Calculated properties

MgBeAl3B7 in P-6m2 was studied in r²SCAN, where its formation energy equals 0.0 eV/atom. Ti5WO13 in P-1 was studied in HSE, where its formation energy equals -2.9 eV/atom.